## CdCl2 (0001)/K3P (10-10) stack
r2SCAN+rVV10 results
work of separation W_sep: 0.250 J/m²
shortest film–substrate distance: 3.03 Å
interface dipole Δ: 1.95 eV

## NaF (100)/Cs2HgO2 (001) stack, lattice match 2
r2SCAN+rVV10 results
work of separation W_sep: 0.191 J/m²
shortest film–substrate distance: 3.10 Å
interface dipole Δ: 0.246 eV

## Fm-3m SrO(100) on Pmc21 ScAlN2(010) [wurtzite (10-10)]
r2SCAN+rVV10 results
work of separation W_sep: 1.14 J/m²
shortest film–substrate distance: 2.15 Å
interface dipole Δ: -1.66 eV

## α-W (100)/CuAlTe2 (001) stack
r2SCAN+rVV10 results
remark: this method failed a lab check: work of separation
work of separation W_sep: 2.78 J/m²

## monoclinic HfO2 (11-1)/P (010) stack
r2SCAN+rVV10 results
work of separation W_sep: 0.407 J/m²
shortest film–substrate distance: 2.61 Å
interface dipole Δ: 0.0293 eV

## Pt (100)/Mo3B2 (100) stack
r2SCAN+rVV10 results
work of separation W_sep: 5.43 J/m²
shortest film–substrate distance: 2.15 Å
contact potential difference (CPD): 1.27 eV

## TiAlN2 (001) [rock salt (100)]/InF3 (11-20) stack, lattice match 2
r2SCAN+rVV10 results
remark: this method failed a lab check: work of separation
work of separation W_sep: 2.39 J/m²

## P63/mmc InSe(0001) on R-3m GaGeTe(0001)
r2SCAN+rVV10 results
work of separation W_sep: 0.252 J/m²
shortest film–substrate distance: 3.95 Å
interface dipole Δ: 0.141 eV

## ZnF2 (100)/MgSb2O6 (001) stack, lattice match 2
r2SCAN+rVV10 results
work of separation W_sep: 1.74 J/m²
shortest film–substrate distance: 1.90 Å
interface dipole Δ: 0.752 eV

## V3B4 (001)/hexagonal NbN (10-10) stack
r2SCAN+rVV10 results
work of separation W_sep: 5.21 J/m²
shortest film–substrate distance: 2.15 Å
contact potential difference (CPD): -1.39 eV

## VTc (111)/CdF2 (111) stack
r2SCAN+rVV10 results
remark: this method failed a lab check: work of separation
work of separation W_sep: 1.70 J/m²

## AlB2-type YSi2 (10-10)/BaO (100) stack
r2SCAN+rVV10 results
remark: this method failed a lab check: work of separation
work of separation W_sep: 1.17 J/m²

## SrSb2O6 (10-11)/ferroelectric orthorhombic HfO2 (110) stack
r2SCAN+rVV10 results
work of separation W_sep: 2.07 J/m²
shortest film–substrate distance: 1.96 Å
interface dipole Δ: 0.913 eV

## MgCl2 (0001)/Rb2Se (111) stack
r2SCAN+rVV10 results
work of separation W_sep: 0.134 J/m²
shortest film–substrate distance: 3.33 Å
interface dipole Δ: 0.210 eV

## Pd(001) on KBr(110) (rock salt structure)
r2SCAN+rVV10 results
remark: this method failed a lab check: a work of adhesion's change between two substrates
work of separation W_sep: 0.690 J/m²
W_adh (upper limit 2 × metal surface energy): 0.693 J/m²
contact angle: 132 °

## KCl (100)/K2S3 (110) stack
r2SCAN+rVV10 results
work of separation W_sep: 0.185 J/m²
shortest film–substrate distance: 3.16 Å
interface dipole Δ: -0.0828 eV